| crystal | space group | case | functional | remark | result |
|---|---|---|---|---|---|
| hexagonal Br1 P1 Ru1 | P-6m2 | 1.5 GPa | rVV10 | - | volume change -7.040 % |
| TaSbO5 | Pm | - | MACE-MPA-0 (machine-learned potential) | doubtful | compression modulus 183 GPa |